Formula, Symmetry, Case, Method, Remark, Result
Li2TlGaSe4, I-42m, "+4.5% shear, axes [001] and [110]", PET-MAD-S 1.6 (machine-learned potential), -, E_strain 3.066 meV per atom; shear stress component 0.892 GPa
BaSrCa2Zn4Si4, C2/m, -, r²SCAN, -, crystallographic density D_x 4.054 g/cm³; mean distance to the closest neighbouring atom 2.726 Å; cell parameter a 19.19 Å; b lattice parameter 4.258 Å; unit cell dimension c 7.370 Å; conventional unit cell angle β 112.5 degrees
MgPtAu6, I4/mmm, -, r²SCAN, -, atomic volume 17.1 Å³ per atom
half-Heusler YNiBi, F-43m, -, PBEsol, without LO-TO splitting, highest-frequency Γ mode without LO–TO splitting 185 cm^-1
Hg3Zn4Te7, R3m, "R3m configuration, 29% heteroatomic pairs", PBEsol, -, energy relative to the R3m ordering with 43% unlike pairs 0.224 meV per atom
BaNi3, R-3m, (0001)-plane biaxial strain: -3%, r²SCAN, -, atomic volume 18.3 Å³ per atom
MgIrAgIn, P-43m, -, r²SCAN, -, heat of formation -0.25 eV atom⁻¹
La5ZnPb3, P63/mcm, (0001)-plane biaxial strain: -0.8%, HSE06, -, average DOS within approximately ±0.4 eV of the Fermi level 0.846 states/eV per atom